Calculated properties

| Compound | Space group | System | Method | Result |
|---|---|---|---|---|
| B6BaLi2S12Sr | P1 | - | PBE | D_calc 2.305 g/cm^3; mean nearest-neighbour distance 1.985 angstrom; cell parameter a 8.337 angstrom; cell length b 8.735 angstrom; unit-cell parameter c 8.795 angstrom; average distance from Ba to its 10 nearest neighbors 3.364 angstrom |
| Sn2GeSi | R3m | (11-20) surface, 8.6 Å film, hydrogen-capped | PBE+D3 | E_vac − E_CBM 3.44 eV |